{"formula": "W replacing Ga, with added H, close to the interface of the a-SiO2/a-InGaZnO4 heterostructure, model no. 2", "case": "a-InGaZnO4 side of interface 1, d = 6.8 Å", "xc": "DFT-r2SCAN", "remark": "one site in one model; this method missed its lab check", "d(O-H), q = +4 [Å]": 1.003, "harmonic ν(O-H) at charge state +4 [cm-1]": 2931, "anharmonic ν̃(O–H) stretch, charge state +4 [cm-1]": 2427, "harmonic ν̃(O–D) for defect charge +4 [cm-1]": 2134, "anharmonic O-D stretch wavenumber at charge state +4 [cm-1]": 1881}